Simulation summary

4H-SiC(000-1), with one H on each top C atom, after adsorbing 3.1 HCl per nm², 0.98 nm² cell
functional: r2SCAN+rVV10
remark: a rebuilt layer, which a real surface needn't reach; on the hexagonally stacked one of this polytype's two terraces
n_bb,broken per simulation cell: 3

Pd(111) slab, initially bare, with O surface coverage of 11.4 atoms per square nanometre, 0.79 nm^2 surface supercell
functional: r2SCAN+rVV10
remark: a rebuilt layer, which a real surface needn't reach; its electronic state is in doubt; r2SCAN+rVV10's magnetism here may be an artefact
n_bb,broken per simulation cell: 8